{"formula": "rock-salt MgO", "case": "nearest-neighbor N_O–V_O pair, in its lowest form at each charge", "xc": "DFT-HSE06", "remark": "not checked against measurements", "formation enthalpy change ΔHf of the defect (q = +1, EF = E_VBM) at -1.5% hydrostatic volumetric strain [meV]": 112, "formation enthalpy change ΔHf of the defect (q = +1, EF = E_VBM) at +1.5% hydrostatic volumetric strain [meV]": -114, "formation energy relative to the unstrained crystal at -2% biaxial strain in the (001) plane, most stable orientation, defect charge +1, Fermi energy at the valence band edge [meV]": 205, "formation energy relative to the unstrained crystal at +2% biaxial strain in the (001) plane, most stable orientation, defect charge +1, Fermi energy at the valence band edge [meV]": -206, "change in defect formation energy at -1% strain under uniaxial stress along [110] for charge state +1, most favorable orientation, Fermi level at the VBM [meV]": 51, "change in defect formation energy at +1% strain under uniaxial stress along [110] for charge state +1, most favorable orientation, Fermi level at the VBM [meV]": -11}